Computed values

ZnO (zinc oxide), complex formed by a N substitutional on O and an Ag substitutional on Zn (N_O–Ag_Zn), charge +1, spin 1/2, about Cs symmetry, nucleus: Zn with 3 O at 1.94 to 1.96 Å, 3.09 Å from the atom with the most spin, mean of 2 alike by HSE06 (remark: this charge is never the stable one; the ground state is unsure; the isotropic part lacks core polarization) → ⁶⁷Zn HFC tensor eigenvalue of least magnitude -55.8 MHz, intermediate-magnitude principal value of the ⁶⁷Zn hyperfine tensor -56.3 MHz, ⁶⁷Zn principal hyperfine coupling constant (largest in magnitude) -68.2 MHz
beta-gallium oxide, complex formed by a Zn substitutional on Ga and a Si substitutional on Ga (Zn_Ga–Si_Ga), charge 0, at a 4-fold site of Ga, C1 symmetry, local vibrational mode: the 2nd highest of 4, mainly a stretch of O-Si by PBEsol at r²SCAN's lattice (remark: its lab check passed, but had no case like this) → harmonic vibrational frequency 852 1/cm